formula & space group & system & functional & remark & result \\
\hline
perovskite SrZrO3 with 4 Ba for Sr in 8 formula units & - & one quasi-random cell, stress-free, space group Pmm2 & r2SCAN+rVV10 & not checked against measurements & average bond length at the Sr sites 2.770 Å; minimum bond length around Sr 2.566 Å; effective coordination number (ECN) of strontium 9; maximum displacement of strontium atoms from their ideal sites 0.11 Å; average bond length at the Ba sites 2.883 Å; minimum bond length around Ba 2.691 Å \\
aluminum adatom on the aluminum-terminated (101) face of Al$_4$Ca (I4/mmm) & - & ideal bulk truncation, energetically most favorable termination & r2SCAN + transition-state theory with r2SCAN vibrations & this method missed its lab check on pure metals' adatoms; this ideal face wouldn't be stable in equilibrium & log10 D of the defect itself, not weighted by its concentration, in cm²/s at 300 °C along [010] -6.8 \\
4H-silicon carbide & - & Zr-on-Si substitution, 4H phase, neutral defect at the cubic (k) Si site, averaged over crystal directions & HSE06 (partly with r2SCAN force constants) + T-matrix and Boltzmann transport & the same calculation in r2SCAN missed its lab check; from a small supercell, whose images affect the defect strongly & phonon thermal conductivity at 300 K and a defect density of 1 × 10¹⁷ cm⁻³ 465 W m-1 K-1; phonon thermal conductivity at 300 K and a defect density of 1 × 10¹⁸ cm⁻³ 427 W m-1 K-1; phononic thermal conductivity at 300 K with 1 × 10¹⁹ defects per cubic centimetre 326 W m-1 K-1; k$_{ph}$ (300 K, defect conc. 1e20 cm⁻³) 173 W m-1 K-1 \\
beta-Si3N4 & P63/m & interstitial Ag, net spin 0 μB at charge +1 and 1 μB at charge 0 & DD-r2SCAN & - & configuration-coordinate difference ΔQ between the q = +1 and q = 0 equilibrium geometries 1.17 amu^½ Å; largest shift in atomic position between the relaxed +1 and 0 charge states 0.14 Å \\
H added to a threefold-coordinated Si atom (bonded to three C) near the interface of SiO$_2$ with the polar surfaces of 4H-SiC (model 3) & - & at a depth of 0.7 Å in 4H-SiC, measured from interface 1 between its Si face (0001) and SiO$_2$ & DFT (r2SCAN) & one site in one model; shallow levels aren't counted; a lower structure may be missing & most stable charge state from the VBM to the CBM of 4H-SiC 0.00 e \\
short-circuited Mo(110)/Hf$_{0.5}$Zr$_{0.5}$O$_2$(001)/Mo(110) capacitor with a polar Pca2_1 film & - & 8 cation planes thick, ordered alloy, bcc Mo strained to fit the film, abrupt single-domain model, polarization counted from cubic fluorite, with 1/6 O removed for each outermost cation at its top interface, at the top electrode & PBEsol with a finer k-mesh on r2SCAN+rVV10 geometries & the same calculation in r2SCAN+rVV10 missed its lab check; includes any change in the interface's bonding & electron barrier change ΔΦ$_n$ upon polarization switching (away from the electrode minus toward it) 0.14 eV \\
amorphous 2:1:1 indium-gallium-zinc oxide & - & O atom (bonded to 1 In, 1 Ga and 2 Zn; 2.83 Å from the defect) at an O vacancy (charge 0; the missing O was bonded to 2 In and 2 Zn; nearest metals Zn at 1.6 Å, In at 1.9 Å, In at 2.2 Å, Zn at 2.4 Å and In at 3.5 Å) & DFT (r2SCAN) & not checked against measurements; a learned potential made the glass; with the core hole its sign may differ & ΔE$_B$(O 1s, initial state) with respect to the pristine-film O average 0.61 eV; initial-state O 1s core-level binding energy shift relative to the same atom in the defect-free structure 0.18 eV \\
amorphous 1:1:4 indium-gallium-zinc oxide & - & O atom (bonded to 1 In, 1 Ga and 1 Zn; 1.95 Å from the defect) at interstitial H (charge -1; as a hydroxyl; nearest metals Zn at 2.4 Å, Zn at 2.5 Å, Ga at 2.5 Å, Ga at 2.8 Å and In at 3.2 Å) & HSE06 on r2SCAN geometries & such values missed their lab check; a learned potential made the glass; it may ionize in a larger cell; metals trap two of the electrons, and in HSE06 such forms are almost never as stable as charge +1; includes a lasting rearrangement of the glass & ¹⁷O quadrupolar coupling constant C_Q 5.32 MHz \\
amorphous In-Ga-Zn oxide (In:Ga:Zn = 1:3:2) & - & O atom (neighbours Ga at 1.87 Å (which has 4 O), Ga at 1.87 Å (4 O), Ga at 1.88 Å (4 O)), defect-free, quenched sample 4, 1 eV broadening, energy scale calibrated to ZnO's measured peak & r2SCAN with a full core hole & not checked against measurements; a learned potential made the glass & oxygen K-edge photoabsorption cross section at peak 1 of 2 1.27 Mb; O K-edge XANES peak height (absolute cross section, 2nd of 2 peaks) 1.23 Mb \\
amorphous In-Ga-Zn oxide (In:Ga:Zn = 2:2:1) & - & O atom (bonded to 1 In and 2 Ga; 2.45 Å from the defect) at interstitial H (charge -1; as H on metal; nearest metals In at 1.7 Å, Ga at 2.5 Å, Ga at 2.6 Å, Zn at 3.2 Å and Ga at 3.3 Å) & LAK on r2SCAN geometries & such values missed their lab check; a learned potential made the glass; usually not the lowest form at this charge; includes a lasting rearrangement of the glass & ¹⁷O quadrupolar coupling constant C_Q 5.33 MHz \\
gaseous ZrF3(NHMe2) & - & name: (dimethylamine)trifluorozirconium & ωB97M-V//ωB97X-D3(BJ) & not checked against measurements & EA_ad 0.36 eV \\
the reaction CHNC* → CH* + CN* on Co/Si-terminated CoSi(100) & - & - & optB88-vdW//rev-vdW-DF2 & not checked against measurements & reaction energy with each species adsorbed separately -0.12 eV \\
thermal ALD of PtSi on Si-terminated PtSi(011) (axes b < a < c) from Pt(CH2CHCH2)2, then Si2Cl6, then H2 & - & doses: 10 Pa for 2 s then 100 Pa for 10 s then 100 Pa for 10 s, with 5 s purges & a mean-field microkinetic model on optB88-vdW//rev-vdW-DF2 (worse than guessing on published processes) & this model missed its lab check; growth from the precursor alone may be false; the model has no sink for the precursor's carbon, so any that stays limits growth; saturation is unsure, as dense layers rebuild the surface; self-limited growth, off the film's composition, with solid C favoured & net Pt deposition per ALD cycle at 300 °C 3.0 atoms/nm²; net Si deposition per ALD cycle at 300 °C 0.00 atoms/nm² \\
Ga-site-doped GaN (P63mc, [Mg]/([Mg]+[Ga]) = 2.78%, N_Mg = 1.2×10²¹ cm⁻³) & - & neutral dopants in a periodic supercell, undoped r2SCAN lattice parameters, without SOC & HSE06 on r2SCAN geometries & this method missed its lab check & optical (conductivity) effective mass of holes in the c direction (undoped host, RBA, same carrier density) 1.34 m0; rigid-band basal-plane (⊥ c) hole optical mass of the dopant-free host at the same carrier concentration 1.37 m0 \\
reaction TiCpCl2* + AlH3Cl* → TiHCpCl2* + AlH2Cl* on Al-terminated Al3Ti(110) & - & - & optB88-vdW//rev-vdW-DF2 & this method puts whole depositions too far uphill & reaction energy with each species adsorbed separately -0.21 eV \\
gas-phase conversion of SiH$_2$I$_2$ to SiH$_2$IOCHO via protonolysis by HCOOH with release of HI & - & - & ωB97X-D3(BJ) & - & length of the new silicon–oxygen bond in the first reaction product 1.68 Å; Mayer bond index for the Si-O bond formed in the first product 1.08; partial atomic charge (Hirshfeld) on Si in product 1 0.37 e; d(H–I) of the new bond in the second product 1.61 Å; Mayer bond order between the newly bonded H and I atoms in the second product 0.99 \\
bare W(110) & - & (2,4-dimethylpentadienyl)(ethylcyclopentadienyl)ruthenium adsorbed, 1.13 nm² cell, gas at 10 Pa & transition-state theory on r2SCAN+rVV10 & crowded by its periodic images; the adsorbed molecule has a nearly broken bond & log10 of the equilibrium fractional coverage by the intact molecule at 250 °C, ignoring reactions 0.0 \\
Sn at the Σ5 (210)[001] symmetric tilt grain boundary in fcc Ir & - & substituting for Ir 1.9 Å from the boundary plane, one solute atom per 0.83 nm² & DFT (r2SCAN) & this method missed its lab check & segregation energy relative to a substitutional site in bulk Ir (negative = favorable segregation) -0.74 eV \\
diamond cubic Si & Fd-3m & interstitial W, net spin 1 μB at charge +1 and 0 μB at charge 0 & hybrid DFT (HSE06) & other motions may carry the capture; such barriers missed their lab check, and real ones can be far lower & Marcus barrier for electron capture in charge state +1 1.32 eV \\
MgO(111) after surface hydroxylation, with 13.1 OH/nm² in bridging positions & - & Cl atom (bonded to Ti; accepting an H bond from O; one of 4 alike) of intact adsorbed TiCl4, adsorption density 1.09 nm⁻² & HSE06 ΔSCF on r2SCAN+rVV10 geometries & its lab check passed, but had no case like this; a bond of the surface opens & BE(Cl 2p3/2) relative to E$_{vac}$ of the surface prior to adsorption (single-line experimental calibration) 200.98 eV \\
O at an interstitial site in amorphous In-Ga-Zn oxide (In:Ga:Zn = 3:1:2 at. ratio) & - & at a site where it rests at charge 0 as a peroxide ion, with O bonded to Zn at 2.02 Å, and O bonded to Zn at 1.93 Å, Ga at 1.98 Å, In at 2.39 Å & hybrid DFT (HSE06) & a learned potential made the glass; not checked against measurements, and a related check on crystals missed; a single hole may be bound too weakly; one site in one model & effective correlation energy U_eff -0.41 eV \\
polar Pca2₁ phase of HfO$_2$ with 25 cat.% Ti & - & 0 GPa, Hf$_{24}$Ti$_8$O$_{64}$ quasirandom supercell, single configuration & DFT-LDA & not checked against measurements & isotropic aggregate bulk modulus, (K$_V$ + K$_R$)/2 215 GPa; VRH shear modulus 112 GPa \\
gaseous InMe(CF3)⁺ & - & singlet, cation of: methyl(trifluoromethyl)indium & ωB97X-D3(BJ) & - & Hirshfeld charge of the indium atom 0.96 e; Hirshfeld charge on the CH₃ ligand 0.07 e; Hirshfeld (stockholder) charge of the trifluoromethyl moiety -0.02 e \\
argutite (germanium dioxide) & - & Ta-on-Ge substitution & hybrid DFT (HSE06) & spin-orbit coupling matters here, and is left out; less sure for a partly filled d or f shell; the host's gap may be too narrow; this method missed its lab check & donor level (+/0) above E$_v$ 3.65 eV; donor level (+/0) below E$_c$ 0.16 eV \\
perovskite-phase SrHfO$_3$ with Al occupying 1 of the Hf sites and F occupying 1 of the O sites in 8 formula units & - & most stable configuration found, fully relaxed cell, P1 symmetry & r2SCAN+rVV10 & not checked against measurements & theoretical VBM–CBM gap 4.57 eV \\
an extra Ru atom in hydrogenated amorphous silicon carbonitride (SiCN:H) with 21% H & - & charge 0, mean over cells & DFT (r2SCAN) & not checked against measurements; the glass is a bond-switching model; an electronic state is unsure; the guest binds to a flaw of the glass in some cells; a lower path may be missing & barrier to diffuse 10 Å from its lowest-energy site 5.62 eV \\
adsorbate cyclo[CH(SiH$_3$)CHCHCHCH] on a CoSi$_2$(110) slab with Co and Si both in the terminating layer & - & - & r2SCAN+rVV10//rev-vdW-DF2 & the same calculation in rev-vdW-DF2 missed its lab check on binding energies & ΔG of adsorption at 200 °C and a pressure of 10 Pa, harmonic adsorbate model -0.27 eV; ΔG of adsorption at 300 °C and a pressure of 10 Pa, harmonic adsorbate model 0.03 eV; ΔG of adsorption at 400 °C and a pressure of 10 Pa, harmonic adsorbate model 0.32 eV \\
gaseous TiCl3(OiPr) & - & name: trichloro(isopropoxo)titanium & ωB97M-V//ωB97X-D3(BJ) & - & energy change of the anion on relaxation from the neutral geometry -0.69 eV \\
an isolated pair of neutral Cr and Ga atoms & - & lowest electronic state found & scalar-relativistic r2SCAN & - & HOMO eigenvalue at an interatomic distance of 0.25 Å -6.13 eV; HOMO eigenvalue at an interatomic distance of 0.3 Å -5.21 eV; HOMO eigenvalue at an interatomic distance of 0.35 Å -5.42 eV; HOMO eigenvalue at an interatomic distance of 0.4 Å -5.31 eV; HOMO eigenvalue at an interatomic distance of 0.45 Å -5.24 eV; HOMO eigenvalue at an interatomic distance of 0.5 Å -4.19 eV \\
gaseous Ni(MeCp)(allyl) & - & name: (allyl)(methylcyclopentadienyl)nickel & ωB97X-D3(BJ) & - & shortest central atom–ligand distance d(Ni–C) 1.939 Å; maximum Ni–C distance (central atom to ligand) 2.174 Å; MeCp-Ni-allyl angle 176 degrees \\
H-covered GaN(0001), strained by −3.0% in its plane & - & reaction H* + H* → H2(g) (recombinative desorption) at two neighbouring top atoms (Ga-H and Ga-H), three-quarters of the surface atoms H-terminated, A = 0.99 nm² per cell & r2SCAN+rVV10 & this method missed its lab check on barriers & ΔE‡ 2.61 eV; barrier for the back reaction of the adsorbed products 0.41 eV \\
H2O2 adsorbed on fluorinated monoclinic ZrO2(-111), with 18.0 F per nm² & - & coverage 0.75 per nm², intact & rev-vdW-DF2//r2SCAN+rVV10 & not checked against measurements; the surface is metastable, as it has a lower form; a bond of the surface opens & adsorption energy (negative if bound) -0.90 eV \\